Calculated properties

substitutional Y_Hf defect at the (010) 180° domain wall of Pca2_1 Hf<sub>0.5</sub>Zr<sub>0.5</sub>O<sub>2</sub>, with the tetragonal pattern reversed and the polar layers in register, which is locally Pbca, cations ordered in planes that alternate along c, at +1% biaxial strain across the polar axis, charge -1, defect at (0, 0, 0) of the non-polar parent's cell, one defect per 53 Å² of wall, wall moving with oxygen crossing the cation plane by PBEsol on r²SCAN+rVV10 geometries (remark: not checked against measurements) -> barrier for the same area of wall without the defect 0.762 eV
amorphous In-Ga-Zn oxide (In:Ga:Zn = 3:1:1), In atom (with a share of the trapped electrons; neighbours O at 2.11, 2.24, 2.27 and 2.31 Å; nearest metal In at 2.85 Å; 1.9 Å from the defect) at an O vacancy (charge 0; the missing O was bonded to 4 In; nearest metals In at 1.9 Å, In at 2.0 Å, In at 2.6 Å, In at 2.6 Å and In at 3.6 Å) by r²SCAN (remark: such values missed their lab check, which had only other elements; a learned potential made the glass) -> quadrupole coupling C_Q of ¹¹⁵In 217 MHz, field-gradient asymmetry η 0.71
Cu3Ti surface alloy on Cu(111), confined to the top layer by RPBE (remark: the added element's arrangement is assumed) -> work function 4.15 eV
amorphous InGaZnO4 of low density (5.24 g/cm³), O atom (bonded to 1 In, 1 Ga and 1 Zn; 3.70 Å from the defect) at interstitial H (charge +1; as a hydroxyl; nearest metals Zn at 2.5 Å, In at 2.7 Å, Ga at 3.2 Å, Ga at 3.4 Å and Zn at 3.5 Å) by HSE06 on r²SCAN geometries (remark: such values missed their lab check; a learned potential made the glass) -> quadrupole coupling C_Q of ¹⁷O 5.24 MHz
slab model of the orthorhombic Pca21 HfO<sub>2</sub> (001) surface (free-standing, 6 cation layers), polar axis c, with 1 HCl taken up on each face per 26 Å² cell, faces named by its polarization as cut by r²SCAN+rVV10 (remark: not checked against measurements) -> energy of the crystal that it was cut from relative to the bulk monoclinic (P21/c) phase 44.8 meV per cation
elementary step CCHCH<sub>2</sub>CHCCH<sub>2</sub>CH<sub>2</sub>CHO* + O* → CCHCH<sub>2</sub>CCCH<sub>2</sub>CH<sub>2</sub>CHO* + OH* on Ru(0001) by RPBE//rev-vdW-DF2 -> activation barrier from the separately adsorbed reactants 1.24 eV
antipolar Pbca phase of Hf<sub>0.5</sub>Zr<sub>0.5</sub>O<sub>2</sub> with 6.25% Ti substitution on the cation sublattice, clamped to the polar phase's (111) plane at 0% biaxial strain, in its own lowest orientation, one quasi-random Hf15Zr15Ti2O64 cell by r²SCAN (remark: not checked against measurements) -> shortest edge of the pseudocubic cell 5.014 Å, middle edge of the pseudocubic cell 5.069 Å, longest edge of the pseudocubic cell 5.245 Å
alpha-GaN, point defect F<sub>N</sub>, charge +1, spin 1/2, about Cs symmetry, nucleus: Ga with 3 N at 1.95 Å, with the most spin by DD-PBE0 on HSE06 geometries (remark: this charge is never the stable one; the isotropic part lacks core polarization) -> isotropic ⁶⁹Ga hyperfine coupling a 1725 MHz, axial ⁶⁹Ga hyperfine coupling b (A∥ = a + 2b) 82.3 MHz